DFT-r2SCAN predicts that Sc6NiBi2 [P-62m, #189] has a reflectance (450 nm) of 42 %, a reflectance (550 nm) of 40 %, a reflectance (633 nm) of 41 % and a reflectance (650 nm) of 41 %. DFT-r2SCAN predicts that RhPdGe [Pnma, #62] has a reflectance (450 nm) of 49 %, a reflectance (550 nm) of 53 %, a reflectance (633 nm) of 53 % and a reflectance (650 nm) of 53 %. DFT-r2SCAN predicts that CaPd3Sn2 [P6/mmm, #191] has a reflectance (450 nm) of 46 %, a reflectance (550 nm) of 44 %, a reflectance (633 nm) of 59 % and a reflectance (650 nm) of 59 %. DFT-r2SCAN gives NiSi4P4 [P1, #1] a reflectance (450 nm) of 44 %, a reflectance (550 nm) of 44 %, a reflectance (633 nm) of 42 % and a reflectance (650 nm) of 42 %.